Calculated properties

Task: estimate the EAM (force field) result for CoFe (space group Cmmm, No. 65).
Answer: total-energy difference E − E_R-3m -45.32 meV/atom